DFT results

S-doped 2H-MoSe$_2$ (P63/mmc) with 2.08% of Se sites substituted (6.7×10²⁰ cm⁻³), bulk layered crystal, periodic array of neutral dopants, at the undoped r2SCAN+rVV10 lattice, no spin-orbit coupling by TASK on r²SCAN+rVV10 geometries (remark: not checked against measurements) -> separation above the conduction band edge of the valley at 0.25 of the way from K to H, undoped host 0.032 eV, doping-induced change in the energy of the electron valley at 0.25 along the K→H line above the conduction band edge -0.020 eV, depth of the K valence valley below the VBM, undoped host 0.330 eV, change on doping in the depth of the valence valley at K below the valence band edge 0.013 eV
2H-phase WS$_2$ (P63/mmc) with 6.25% substitution of Cl for S (dopant density 2.3×10²¹ cm⁻³), bulk layered crystal, periodic array of neutral dopants, at the undoped r2SCAN+rVV10 lattice, site symmetry 3m, no spin-orbit coupling by LAK on r²SCAN+rVV10 geometries (remark: not checked against measurements; another form is close in energy, and other methods may prefer it; its carriers are neither clearly free nor bound) -> separation above the conduction band edge of the valley at 0.25 of the way from K to H, undoped host 0.162 eV
2H-MoSe2 (P63/mmc) with N on 1% of the Se sites (3.2×10²⁰ cm⁻³), bulk layered crystal, periodic array of neutral dopants, at the undoped r2SCAN+rVV10 lattice, no spin-orbit coupling by LAK on r²SCAN+rVV10 geometries (remark: not checked against measurements; its carriers are neither clearly free nor bound) -> separation above the conduction band edge of the valley at 0.25 of the way from K to H, undoped host 0.172 eV, doping-induced change in the energy of the electron valley at 0.25 along the K→H line above the conduction band edge -0.050 eV, depth of the K valence valley below the VBM, undoped host 0.313 eV